With MACE-MPA-0+D3(BJ) (machine-learned potential), we obtain for Al-site Ge (site 1 of 3) in GaAl5N5P in R3, #146 (sublattice concentration 1/10) a ΔE_sub of 2.89 eV.